DFT results

When an As substitutional next to a native Si interstitial in diamond cubic elemental silicon in #227 (net spin 1 μB at charge +2 and 0 μB at charge +1, in a metastable form at charge +1) is calculated with HSE06 + one-dimensional multiphonon theory (remark: one charge is never the lowest (negative U); it has rearranged away from the named sites; the pair isn't bound at some charges; from an extrapolated curve; such values missed their lab check badly, and real capture can be far faster), the direct multiphonon capture cross-section at 300 K (hole capture at charge +1) is 6.2e-17 cm², the direct multiphonon capture cross-section at 150 K (hole capture at charge +1) is 2.7e-17 cm², the direct multiphonon capture cross-section at 450 K (hole capture at charge +1) is 8e-17 cm², the direct multiphonon capture coefficient at 300 K (hole capture at charge +1) is 9.6e-10 cm³/s and the activation energy of the capture cross-section near 300 K (hole capture at charge +1) is 0.02 eV.

When Nb substituting for Hf next to Si substituting for Hf in monoclinic hafnium dioxide in #14 (net spin 1 μB at charge +2 and 0 μB at charge +1) is calculated with HSE06 + one-dimensional multiphonon theory (remark: the same atoms are lower as another defect; the host also self-traps holes; such values missed their lab check badly, and real capture can be far faster), the direct multiphonon capture cross-section at 300 K (hole capture at charge +1) is 2.1e-19 cm², the direct multiphonon capture cross-section at 150 K (hole capture at charge +1) is 5.3e-21 cm², the direct multiphonon capture cross-section at 450 K (hole capture at charge +1) is 1.3e-18 cm², the direct multiphonon capture coefficient at 300 K (hole capture at charge +1) is 1.4e-12 cm³/s and the activation energy of the capture cross-section near 300 K (hole capture at charge +1) is 0.13 eV.

We ran HSE06 + one-dimensional multiphonon theory on a vacancy on the N sublattice next to an interstitial H atom in beta-trisilicon tetranitride (on the N site with 3 Si neighbours at a mean 1.74 Å, net spin 1 μB at charge -1 and 0 μB at charge -2, in a metastable form at charge -1) (remark: one charge is never the lowest (negative U); other routes probably dominate; such values missed their lab check badly, and real capture can be far faster) and found that its direct multiphonon capture cross-section at 300 K (electron capture at charge -1) is 1.6e-24 cm², its direct multiphonon capture cross-section at 450 K (electron capture at charge -1) is 1.2e-23 cm², its direct multiphonon capture coefficient at 300 K (electron capture at charge -1) is 2.2e-17 cm³/s and its activation energy of the capture cross-section near 300 K (electron capture at charge -1) is 0.12 eV.

When an interstitial Ta atom in wurtzite gallium mononitride (net spin 1 μB at charge +2 and 0 μB at charge +1, in a metastable form at charge +2) is calculated with r²SCAN + one-dimensional multiphonon theory with HSE06 coupling (remark: the same atoms are lower as another defect; the carrier changes its orbital on the way; such values missed their lab check badly, and real capture can be far faster), the direct multiphonon capture cross-section at 300 K (electron capture at charge +2) is 1.4e-13 cm².

We ran HSE06 + one-dimensional multiphonon theory on Bi on Zn's site in wurtzite ZnO in P63mc (net spin 0 μB at charge +3 and 1 μB at charge +2) (remark: one vibration describes it poorly; other routes probably dominate; such values missed their lab check badly, and real capture can be far faster) and found that its direct multiphonon capture cross-section at 300 K (electron capture at charge +3) is 9.1e-20 cm², its direct multiphonon capture cross-section at 150 K (electron capture at charge +3) is 2.3e-20 cm², its direct multiphonon capture cross-section at 450 K (electron capture at charge +3) is 5.2e-19 cm², its direct multiphonon capture coefficient at 300 K (electron capture at charge +3) is 2.1e-12 cm³/s and its activation energy of the capture cross-section near 300 K (electron capture at charge +3) is 0.09 eV.

When Ca substituting for Ga next to a vacancy on the O sublattice in monoclinic gallia (on the O site with 3 Ga neighbours at a mean 1.91 Å and the Ga site with 6 O neighbours at a mean 2.00 Å, net spin 0 μB at charge +1 and 1 μB at charge 0) is calculated with r²SCAN + one-dimensional multiphonon theory with HSE06 coupling (remark: one charge is never the lowest (negative U); one vibration describes it poorly; from an extrapolated curve; other routes probably dominate; such values missed their lab check badly, and real capture can be far faster), the direct multiphonon capture cross-section at 300 K (electron capture at charge +1) is 3.9e-21 cm².

We ran HSE06 + one-dimensional multiphonon theory on Os substituting for Sn in rutile tin(IV) oxide in #136 (net spin 3 μB at charge +1 and 2 μB at charge 0) (remark: such values missed their lab check badly, and real capture can be far faster) and found that its direct multiphonon capture cross-section at 300 K (electron capture at charge +1) is 1.1e-14 cm², its direct multiphonon capture cross-section at 150 K (electron capture at charge +1) is 2.3e-14 cm², its direct multiphonon capture cross-section at 450 K (electron capture at charge +1) is 6.6e-15 cm², its direct multiphonon capture coefficient at 300 K (electron capture at charge +1) is 2.7e-07 cm³/s and its activation energy of the capture cross-section near 300 K (electron capture at charge +1) is -0.03 eV.

We ran r²SCAN + one-dimensional multiphonon theory with HSE06 coupling on vanadium substituting for Ga in zinc-blende gallium monophosphide in #216 (net spin 2 μB at charge 0 and 3 μB at charge -1) (remark: from an extrapolated curve; other routes probably dominate; such values missed their lab check badly, and real capture can be far faster) and found that its direct multiphonon capture cross-section at 300 K (electron capture at charge 0) is 6.2e-16 cm².

When Zr substituting for Si next to a vacancy on the Si sublattice in alpha-quartz silicon(IV) oxide in #154 (net spin 1 μB at charge -1 and 0 μB at charge -2) is calculated with HSE06 + one-dimensional multiphonon theory (remark: the same atoms are lower as another defect; it has rearranged away from the named sites; the repulsion is overstated; depends on where the coupling is taken; such values missed their lab check badly, and real capture can be far faster), the direct multiphonon capture cross-section at 300 K (electron capture at charge -1) is 1.5e-23 cm², the direct multiphonon capture cross-section at 450 K (electron capture at charge -1) is 3.1e-22 cm², the direct multiphonon capture coefficient at 300 K (electron capture at charge -1) is 2.5e-16 cm³/s and the activation energy of the capture cross-section near 300 K (electron capture at charge -1) is 0.19 eV.

We ran r²SCAN + one-dimensional multiphonon theory with HSE06 coupling on Ni on Al's site in rhombohedral LaAlO3 in R-3c (net spin 1 μB at charge 0 and 2 μB at charge -1) (remark: other routes probably dominate; such values missed their lab check badly, and real capture can be far faster) and found that its direct multiphonon capture cross-section at 300 K (electron capture at charge 0) is 1e-24 cm².

We ran HISS + one-dimensional multiphonon theory with HSE06 coupling on C substituting for O in bixbyite indium sesquioxide (net spin 1 μB at charge +3 and 0 μB at charge +2) (remark: it has rearranged away from the named sites; a lower state was found; one charge is never the lowest (negative U); from an extrapolated curve; near or past the s-wave limit, so it only shows fast capture; such values missed their lab check badly, and real capture can be far faster) and found that its direct multiphonon capture cross-section at 300 K (electron capture at charge +3) is 1.6e-12 cm².

When Ge on Si's site next to a vacancy of C in 4H-SiC in P63mc (on the hexagonal site of Si and the quasi-cubic site of C, net spin 1 μB at charge +1 and 0 μB at charge 0) is calculated with HISS + one-dimensional multiphonon theory with HSE06 coupling (remark: a lower electronic state was found; such values missed their lab check badly, and real capture can be far faster), the direct multiphonon capture cross-section at 300 K (hole capture at charge 0) is 6.6e-20 cm².

When Cu substituting for La in hexagonal lanthanum(III) oxide in #164 (net spin 1 μB at charge +1 and 0 μB at charge 0) is calculated with HSE06 + one-dimensional multiphonon theory (remark: it has rearranged away from the named sites; the same atoms are lower as another defect; the host also self-traps holes; from an extrapolated curve; such values missed their lab check badly, and real capture can be far faster), the direct multiphonon capture cross-section at 300 K (hole capture at charge 0) is 2.3e-15 cm², the direct multiphonon capture cross-section at 150 K (hole capture at charge 0) is 2.8e-15 cm², the direct multiphonon capture cross-section at 450 K (hole capture at charge 0) is 2e-15 cm², the direct multiphonon capture coefficient at 300 K (hole capture at charge 0) is 1.8e-08 cm³/s and the activation energy of the capture cross-section near 300 K (hole capture at charge 0) is -0.01 eV.

When Si substituting for Al next to a vacancy on the N sublattice in wurtzite aluminium nitride (net spin 0 μB at charge +2 and 1 μB at charge +1) is calculated with HISS + one-dimensional multiphonon theory with HSE06 coupling (remark: the pair isn't bound at some charges; from an extrapolated curve; other routes probably dominate; such values missed their lab check badly, and real capture can be far faster), the direct multiphonon capture cross-section at 300 K (electron capture at charge +2) is 2.6e-21 cm².

When N on O's site next to Zn on Ga's site in InGaZnO4 in P2/m (with its cations ordered, on the O site with 1 Ga + 3 In neighbours at a mean 2.15 Å, net spin 1 μB at charge +3 and 2 μB at charge +2, in a metastable form at charge +2) is calculated with DD-r²SCAN + one-dimensional multiphonon theory with HSE06 coupling (remark: it has rearranged away from the named sites; an unsure charge correction; from an extrapolated curve; near or past the s-wave limit, so it only shows fast capture; such values missed their lab check badly, and real capture can be far faster), the direct multiphonon capture cross-section at 300 K (electron capture at charge +3) is 8.3e-12 cm².

We ran r²SCAN + one-dimensional multiphonon theory with HSE06 coupling on Be substituting for B in h-boron nitride (net spin 1 μB at charge 0 and 0 μB at charge -1) (remark: from an extrapolated curve; near or past the s-wave limit, so it only shows fast capture; such values missed their lab check badly, and real capture can be far faster) and found that its direct multiphonon capture cross-section at 300 K (hole capture at charge -1) is 2.9e-12 cm².